DFT results

the rhombohedral intermetallic Ir2CoAl4(0001) surface (R-3m, no. 166) (6.6 Å slab) was studied in HISS+SOC (remark: doubtful: it includes the strain energy of another functional's geometry), where its surface energy equals 1.7 J/m².

Ba2As5P (Cm) was studied in HSE06, where its density equals 5.126 g/cm³, its mean distance to the nearest neighbour equals 2.587 Å, its lattice constant a equals 11.95 Å, its lattice constant b equals 8.022 Å, its lattice constant c equals 5.007 Å and its β of the conventional cell equals 113.3 °.

The (10-10) surface of LiGaPb2O6 (P-31m) (9.3 Å film) was studied in MACE-MPA-0 (machine-learned potential), where its surface energy equals 0.9 J/m².

Within GFN1-xTB (tight binding), the Ru_Ti defect in hexagonal titanium sulfide (TiS) (P63/mmc, no. 194) (1 out of 18) is found to have a density of states within about 0.4 eV of the Fermi level of 3.146 states/eV per atom.

The (11-20) surface of Cd3Hg2S2Te3 (R3m) (8.8 Å film) was studied in PET-OMat-S (machine-learned potential), where its surface energy equals 0.1 J/m².

A neutral P-on-Ga antisite (site 4 of 5) in Ga5AlPSb5 (P1) (24-atom cell, from the pure elements) was studied in PET-OMat-S (machine-learned potential), where its formation energy equals 1.7 eV.

Within r2SCAN, a neutral Nb vacancy in Na3NbS2Se2 (Fmm2) (32-atom cell, from the pure elements) is found to have a formation energy of 4.9 eV.

Within r2SCAN, the (0001) face of rhombohedral palladium gold bismuth antimonide (Pd3AuBi6Sb2) (R-3, no. 148) (7.9 Å slab) (remark: doubtful: the cells may differ in a second way, such as a distortion that only some of them made, so their differences needn't come from the stated change) is found to have a surface energy of 0.4 J/m².

Within MACE-MPA-0 (machine-learned potential), hexagonal intermetallic Ni5Al (P-62m, no. 189) is found to have a formation energy of -0.3 eV per atom.

the rhombohedral intermetallic BaNiCu2(11-20) surface (R-3m, no. 166) (4.2 Å slab) was studied in HISS, where its density of states within about 0.2 eV of the Fermi level equals 0.457 states/eV per atom.

The V_Sc^{×} defect (15-fold site) in monoclinic intermetallic Sc3Pd2Zn7 (C2/m, no. 12) (36-atom cell, chemical potentials of the pure elements) was studied in r2SCAN+SOC (remark: doubtful: it includes the strain energy of another functional's geometry), where its formation energy equals 1.6 eV.

The (010) face of monoclinic lanthanum palladium germanide (La2PdGe2) (C2/m, no. 12) (4.4 Å slab) was studied in PBEsol, where its density of states within about 0.2 eV of the Fermi level equals 0.658 states/eV per atom.

Cr substituting for Nb in NbCo2 (Fd-3m) (1 in 8) was studied in PBEsol, where its lattice constant a equals 6.619 Å, its mean distance from the doped site to its 16 nearest neighbours equals 2.740 Å and its change in volume per atom equals -1.179 %.

trigonal In2Ga4As3Sb3 (P31m, no. 157) was studied in PET-OMat-S+D3(BJ) (machine-learned potential), where its elastic constant C44 equals 21.56 GPa, its Poisson's ratio (Hill average) equals 0.278, its Vickers hardness (empirical estimate) equals 4.095 GPa, its longitudinal speed of sound in a polycrystal equals 4.010 km/s, its transverse speed of sound in a polycrystal equals 2.223 km/s and its elastic Debye temperature equals 243.6 K.

monoclinic intermetallic V2PtNi8 (C2/m, no. 12) was studied in PBEsol, where its lattice constant a equals 12.82 Å, its lattice constant b equals 3.549 Å, its lattice constant c equals 5.573 Å, its density equals 10.39 g/cm³, its mean distance to the nearest neighbour equals 2.448 Å and its β of the conventional cell equals 104.9 °.

Within HSE06, the O_Cl defect in cubic CuH3NCl (I213, no. 199) (1 out of 8) is found to have a substitution energy of 2.9 eV.

Within HSEsol, the orthorhombic intermetallic WAg(110) surface (Cmme, no. 67) (10.3 Å slab) is found to have a calculated band gap of 0.0 eV.

Within PBEsol, the orthorhombic intermetallic SrZnGa2(001) surface (Cmcm, no. 63) (10.1 Å slab) is found to have a surface energy of 1.0 J/m².

The V_Ga^{×} defect in monoclinic zinc gallium aluminum nitride (Zn3GaAlN4) (Cc, no. 9) (36-atom simulation cell) was studied in HSE06, where its calculated widest gap near the Fermi level equals 0.716 eV, its calculated gap between filled and empty levels equals 0.678 eV, its net spin moment of the cell equals 3 μB and its largest spin moment on one atom equals 0.566 μB.

Within r2SCAN, tetragonal barium silver gold oxide (Ba2AgAuO4) (P4/mmm, no. 123) is found to have a lattice constant a of 4.018 Å, a lattice constant c of 9.099 Å, a density of 7.275 g/cm³, a mean distance to the nearest neighbour of 2.205 Å and a mean distance from Ag to its 4 nearest neighbours of 2.009 Å.

the monoclinic NiPS(010) surface (P21/c, no. 14) (8.2 Å slab) was studied in SOGGA, where its density of states within about 0.2 eV of the Fermi level equals 0.439 states/eV per atom.

monoclinic intermetallic Fe2PdCo6 (C2/m, no. 12) was studied in PBEsol, where its magnetic moment equals 1.7 μB per atom.

Within MS-PBEl, Ge substituting for Sb (next to 3 Pt) in Ba2PtCuSb2 (P-6m2) (1 in 8) (remark: doubtful: it includes the strain energy of another functional's geometry) is found to have a substitution energy of 0.7 eV.

Within HSE06, a slab model of the (110) surface of intermetallic MoCr (about 10 Å thick, with titanium in place of the outermost chromium) is found to have a density of states within about 0.2 eV of the Fermi level of 0.420 states/eV per atom.